DFT results

r2SCAN predicts that Ba4AlSi3 (Amm2) has a magnetic moment of 0.00 μB/atom.